Computed values

1. OsRuB4 (P-6m2, hexagonal): r2SCAN TDDFT absorption depth at 30.4 nm 27.4 nm, TDDFT absorption depth at 58.4 nm 5.3 nm, TD-DFT reflectivity R at λ = 30.4 nm 1.48 %, TD-DFT reflectivity R at λ = 58.4 nm 42.9 %